DFT results

Mn4SnSb3 (P-6m2) by DFT (r2SCAN) => density ρ 6.82 g cm⁻³, E<sub>compound</sub> − E<sub>competing</sub> phases 8 meV atom⁻¹, atomization energy per atom 3.16 eV per atom, Fermi-level density of states 0.39 per eV per atom
Sr<sub>2</sub>Cu<sub>3</sub>O<sub>4</sub>Cl<sub>2</sub> (I4/mmm) by r²SCAN+rVV10 => density ρ 4.50 g cm⁻³, E<sub>compound</sub> − E<sub>competing</sub> phases 41 meV atom⁻¹, atomization energy per atom 4.57 eV per atom